crystal & symmetry & functional & result \\
\hline
CdGa₄As₄S & I-4, #82 & DFT-r2SCAN & formation enthalpy -0.43 eV/atom \\
hexagonal Al₄SiC₄ & - & r²SCANh & magnetic moment per atom 0.00 Bohr magnetons per atom \\